DFT results

Within PBEsol ΔSCF on r2SCAN+rVV10 geometries, a surface Ti atom (bonded to 8 Si, and to C of the adsorbate; level with the adsorbate-free surface's top heavy atom) beside intact adsorbed W(CO)6 on clean C54 TiSi2(001) surface (adsorbate coverage of 0.64 per nm²) (remark: its lab check passed, but had no case like this; the thin slab distorts; the surface is metastable, as it has a lower form; at best metastable, as a reacted form is lower) is found to have a titanium 2p3/2 core-electron binding energy shift (ΔCEBE) from the same level in the substrate of 0.48 eV.
Within RPBE ΔSCF on r2SCAN+rVV10 geometries, a surface Ti atom (bonded to 2 O and 3 N, and to O of the adsorbate; 1.1 Å below the adsorbate-free surface's top heavy atom; one of 2 alike) beside adsorbed atomic O on TiN(111) with a mixed O/OH termination (O:OH = 2:1) filling all sites of the next N layer (adsorbate coverage of 1.08 per nm²) (remark: its lab check passed, but had no case like this; an idealized termination; a bond of the surface opens) is found to have a titanium 2p3/2 core-electron binding energy shift (ΔCEBE) from the same level in the substrate of 0.37 eV.